First-principles data

According to harmonic transition-state theory on optB88-vdW//rev-vdW-DF2, the bimolecular surface reaction of Al(CH$_{3}$)$_{3}$Cl and MoOCl$_{3}$ adsorbates to Al(CH$_{3}$)$_{2}$Cl and MoO(CH$_{3}$)Cl$_{3}$ adsorbates on the (321) face of molybdenum (remark: the same calculation in rev-vdW-DF2 missed its lab check on barriers; only an estimate, as no saddle converged; further bonds break past the saddle) has a log10 of the forward rate constant in s⁻¹ at 200 °C, per site at unit coverages of 5.7, a log10 of the forward rate constant in s⁻¹ at 300 °C, per site at unit coverages of 7.0, a log10 of the forward rate constant in s⁻¹ at 400 °C, per site at unit coverages of 8.0 and a log₁₀(k_−1/s⁻¹), reverse step, per site with θ = 1 for each reacting adsorbate, T = 300 °C of 4.7.

At the r2SCAN level, an In atom (bonded to 4 O; to 5 O without the defect; 2.27 Å from the defect) at an O vacancy (charge 0; the missing O was bonded to 3 In; nearest metals In at 1.8 Å, In at 1.9 Å, In at 2.3 Å, Ga at 3.2 Å and Zn at 3.6 Å) in amorphous InGaZnO4 of low density (4.75 g/cm³) (remark: not checked against measurements; a learned potential made the glass; with the core hole its sign may differ) shows an In 1s binding energy shift in the initial-state approximation, relative to the In mean in the pristine film of 0.73 eV and a defect-induced initial-state shift in the In 1s binding energy of the same atom of 0.48 eV.

According to r2SCAN on HSE06 geometries, interstitial Sc in diamond cubic Si (Fd-3m) (charge 0, spin 3/2, about Td symmetry, nucleus: Si with 4 Si at 2.34 to 2.45 Å and 1 Sc at 2.79 Å, 2.79 Å from the atom with the most spin, mean of 6 alike) (remark: the ground state is unsure; sensitive to the k-mesh; the isotropic part lacks core polarization) has an isotropic hyperfine constant a(²⁹Si) of -0.32 MHz and a ²⁹Si anisotropic hyperfine parameter b (with A∥ = a + 2b) of -2.65 MHz.

According to ωB97X-D3(BJ), gaseous SnCl2(PMe3) (name: dichloro(trimethylphosphine)tin) has a central atom–ligand distance d(Sn–Cl) of 2.423 angstrom, a Sn–P distance of 2.631 angstrom, a θ_Cl-Sn-Cl of 99 degrees and an angle subtended at Sn by Cl and P of 83 degrees.

According to ωB97M-V//ωB97X-D3(BJ), the gas-phase ion-pair formation e⁻ + MoCl5 → MoCl4⁺ + Cl⁻ + e⁻ (remark: not checked against measurements) has a thermochemical threshold at 0 K of 7.07 eV.

At the r2SCAN level, strontium aluminum hydride (SrAl$_{2}$H$_{2}$) (P$\bar{3}$m1, no. 164) (r2SCAN-relaxed structure) shows an average carrier speed at the Fermi level of 5.37 ×10⁵ m/s.

At the r2SCAN on HSE06 geometries level, Cr on the Si site in β-trisilicon tetranitride (P6$_{3}$/m, no. 176) (charge -1, spin 3/2, about Cs symmetry, nucleus: N with 2 Si at 1.68 Å and 1 Cr at 1.89 Å, 1.89 Å from the atom with the most spin) shows a ¹⁴N nuclear quadrupole coupling constant of -1.83 MHz and a site spin magnetisation (Voronoi-cell integration) of 0.038 electrons.

According to PBEsol, KNbO$_{3}$ perovskite ((001) film at -1% biaxial strain, space group Cm, pseudocubic axes a ≤ b, single domain at 0 K and fixed strain) (remark: the same calculation in r2SCAN+rVV10 missed its lab check; functionals give different space groups; the cell is polar, so this may be a frozen ferroelectric's response) has an average static dielectric constant of 102, an out-of-plane ε(0) of 21.6, a static k-value in the a direction of 142, a static dielectric constant along b of 142 and a static ε$_{r}$ along c of 21.6.